Simulation summary

BEEF-vdW run on Al4As3Sb [No. 115] finished: mean electron mass = 0.14 electron masses
DFT-LDA run on HgPbSSe [No. 10] finished: calculated band gap = 0.84 eV
r²SCAN+D3(BJ) run on CdSb2S4 [R-3m] finished: volume = 23.0 Å³ per atom
GGA-PBEsol run on IrScSi3 [No. 107], on the lattice of YIrSi3 finished: mean distance to the nearest neighbour = 2.466 Å, mean distance from the Sc site to its 17 nearest neighbours = 3.200 Å